Compound; Symmetry; Case; Theory; Remark; Result; experiment
tetragonal AgTcO4 (101) grown on trigonal Li2ZrF6 (10-10); -; -; r²SCAN+rVV10; -; "work of interfacial separation 0.406 J m⁻²; minimum atom–atom distance between film and substrate 2.00 angstrom; interface dipole barrier 0.334 eV"; -
PdGe/Ge (001) metal-semiconductor junction; -; -; DFT-r2SCAN; -; γ_int 0.931 J m⁻²; -
β-Al0.75Ga1.25O3/β-AlIn0.5Ga0.5O3 on β-Ga2O3(001); -; -; a dielectric-dependent hybrid with spin–orbit coupling; -; "conduction-band edge of β-AlIn0.5Ga0.5O3 above that of β-Al0.75Ga1.25O3 -0.455 eV; calculated band gap E_g of β-Al0.75Ga1.25O3 5.71 eV; calculated band gap E_g of β-AlIn0.5Ga0.5O3 5.14 eV"; -
pyrochlore Gd2Ti2O7 (110)/cubic InP (110) interface; -; -; r²SCAN+rVV10 with HSE06 band edges; 4f levels left out; "valence-band edge of Gd2Ti2O7 above that of InP -2.72 eV; conduction-band edge of Gd2Ti2O7 above that of InP 0.388 eV"; -
cubic Ba3SnO (110) grown on monoclinic Cu2SnS3 (010); -; -; r²SCAN+rVV10; -; "minimum atom–atom distance between film and substrate 3.01 angstrom; interface dipole barrier -3.16 eV"; -
P-6m2 MoP(10-10) on P63/mmc Nb2AlC(0001); -; -; r²SCAN+rVV10; -; "work of interfacial separation 4.82 J m⁻²; minimum atom–atom distance between film and substrate 2.39 angstrom; work function difference (MoP minus Nb2AlC) 0.611 eV"; -
hexagonal Ho (10-10) grown on orthorhombic Cu3Sn (100); -; -; r²SCAN+rVV10; -; "work of interfacial separation 2.69 J m⁻²; minimum atom–atom distance between film and substrate 2.68 angstrom; work function difference (Ho minus Cu3Sn) -1.23 eV"; -
TiO2 (100) [P42/mnm] grown on hexagonal BaAgP (10-10); -; -; r²SCAN+rVV10; -; "work of interfacial separation 0.531 J m⁻²; minimum atom–atom distance between film and substrate 2.16 angstrom; interface dipole barrier 1.56 eV"; -
face-centered cubic Al (111) grown on tetragonal Ba3SiO5 (112); -; -; r²SCAN+rVV10; this method failed a lab check: work of separation; work of interfacial separation 0.596 J m⁻²; -
P42/nmc ZrO2(001) on C2/c MgGeO3(110); -; -; r²SCAN+rVV10; -; "work of interfacial separation 1.55 J m⁻²; minimum atom–atom distance between film and substrate 1.96 angstrom; interface dipole barrier 0.448 eV"; -
tetragonal Ni2B (110) grown on NaCl-type KI (100); -; -; r²SCAN+rVV10; -; "minimum atom–atom distance between film and substrate 2.62 angstrom; interface dipole barrier 2.16 eV"; -
TlW on amorphous HfO2; -; -; DFT-r2SCAN; "a learned potential made the glass; this method failed a lab check: effective work function on HfO₂"; effective work function 4.05 eV; -
Au (111)/rutile-structured TiO2 (101); -; -; r²SCAN+rVV10; this method failed a lab check: a work of adhesion's change between two substrates; "work of separation (WoS) 0.640 J m⁻²; work of adhesion (capped at twice the metal surface energy) 0.638 J m⁻²; wetting angle 119 degrees"; Au on TiO2: work of adhesion = 0.71 J/m² ((110) face, solid metal particles, ultrahigh vacuum, HRSEM particle shape)
hexagonal AlN (10-10)/tetragonal BaS3 (001) interface; -; -; r²SCAN+rVV10 with HSE06 band edges; -; "valence-band edge of AlN above that of BaS3 -1.09 eV; conduction-band edge of AlN above that of BaS3 2.11 eV"; -
Au (001)/LiNbO3 (11−20); -; -; r²SCAN+rVV10; -; equilibrium interface separation d_eq 2.14 angstrom; -
orthorhombic YSi (001) grown on orthorhombic AlGaN2 (010) [wurtzite (10-10)]; -; -; r²SCAN+rVV10; this method failed a lab check: work of separation; work of interfacial separation 2.48 J m⁻²; -
Tm on InGaP2(110); -; -; r²SCAN with HSE06 band edges; "this method failed a lab check: a barrier's change between two contacts on one III–V crystal; this method failed a lab check: a barrier's change between two nitrides or other such compounds on Si or Ge; 4f levels left out"; "n-type SBH 0.718 eV; p-type SBH 1.02 eV"; -
InGaN (In content 12.5%)/GaN interface (substrate: GaN(0001)); -; -; HSE06 with spin–orbit coupling; -; "conduction-band edge of GaN above that of In0.125Ga0.875N 0.340 eV; calculated band gap E_g of In0.125Ga0.875N 2.75 eV; calculated band gap E_g of GaN 3.22 eV"; -
BiOCl/MgAl2S4 bilayer; -; -; HSE06 with r²SCAN's spin-orbit shift; -; "calculated band gap E_g of MgAl2S4 3.02 eV; calculated band gap E_g of BiOCl 3.51 eV"; -
LaOI/MoTeSe bilayer; -; -; HSE06 with r²SCAN's spin-orbit shift; -; "calculated band gap E_g of MoTeSe 1.59 eV; calculated band gap E_g of LaOI 4.50 eV"; -
cubic Ca (111) grown on antifluorite Be2C (111); -; -; r²SCAN+rVV10; -; "minimum atom–atom distance between film and substrate 2.88 angstrom; interface dipole barrier 0.530 eV"; -
3C-Ag (111) grown on rhombohedral RbSmO2 (10-14), fit 2; -; -; r²SCAN+rVV10; this method failed a lab check: work of separation; work of interfacial separation 0.658 J m⁻²; -
cubic HfRu (100) grown on orthorhombic Ag2BaSnS4 (001); -; -; r²SCAN+rVV10; this method failed a lab check: work of separation; work of interfacial separation 2.80 J m⁻²; -
Ir(111) on Li3PO4(110) (lithiophosphate structure); -; -; r²SCAN+rVV10 with HSE06 band edges; -; n-type SBH 4.99 eV; -
Y5Si3; P63/mcm; (0001) surface; DFT-r2SCAN; -; surface energy per unit area 1.21 J m⁻²; -
zircon-type HfSiO4 (100) grown on monoclinic Y2SiO5 (10-1); -; -; r²SCAN+rVV10; -; "work of interfacial separation 1.81 J m⁻²; minimum atom–atom distance between film and substrate 2.12 angstrom; interface dipole barrier 1.61 eV"; -
tetragonal KAlF4 (001)/InSe (0001) [P63/mmc] interface; -; -; r²SCAN+rVV10 with HSE06 band edges; -; "valence-band edge of KAlF4 above that of InSe -2.02 eV; conduction-band edge of KAlF4 above that of InSe 6.56 eV"; -
Ti on In2AsP(110); -; -; r²SCAN with HSE06 band edges; "this method failed a lab check: a barrier's change between two contacts on one III–V crystal; this method failed a lab check: a barrier's change between two nitrides or other such compounds on Si or Ge"; "n-type SBH -0.0114 eV; p-type SBH 0.762 eV"; -
Sr3(AsO4)2; R-3m; -; DFT-r2SCAN; -; compression modulus 92 GPa; -
Fm-3m LiI(110) on Ia-3 Lu2O3(110); -; -; r²SCAN+rVV10; -; "work of interfacial separation 0.855 J m⁻²; minimum atom–atom distance between film and substrate 1.79 angstrom; interface dipole barrier 1.26 eV"; -
hexagonal YCuO2 (11-20) grown on zircon-type TaBO4 (100); -; -; r²SCAN+rVV10; -; "work of interfacial separation 1.46 J m⁻²; minimum atom–atom distance between film and substrate 1.94 angstrom; interface dipole barrier -1.45 eV"; -
tetragonal CdZnTe2 (112) [zincblende (110)]/tetragonal AgAlSe2 (101) interface; -; -; r²SCAN+rVV10 with HSE06 band edges; -; "valence-band edge of CdZnTe2 above that of AgAlSe2 0.537 eV; conduction-band edge of CdZnTe2 above that of AgAlSe2 -0.246 eV"; -